First-principles data

1. (0001)-oriented β-Si₃N₄ with surface concentrations of 6.0 × 10¹⁴ NH₂/cm² and 6.0 × 10¹⁴ NH/cm², C atom (in a molecule with no bond to the surface; bonded to 2 H and 2 C) of intact adsorbed (2,4-dimethylpentadienyl)(ethylcyclopentadienyl)ruthenium, at a coverage of 0.67/nm²: r2SCAN+rVV10 shortest bond length C-H 1.09 Å, longest bond length C-H 1.10 Å, shortest bond length C-C 1.50 Å, longest bond length C-C 1.53 Å, height above the adsorbate-free surface's top heavy atom 3.6 Å
2. (2×1)-reconstructed Si(100) surface with one Si–NH₂ and one Si–H per dimer, all Si–NH₂ on the same side of the row, C atom (bonded to 3 H and C; one of 3 alike) of intact adsorbed GaEt3, at a coverage of 0.85/nm²: r2SCAN+rVV10 shortest bond length C-H 1.09 Å, longest bond length C-H 1.10 Å, bond length C-C 1.53 Å, height above the adsorbate-free surface's top heavy atom 2.3 Å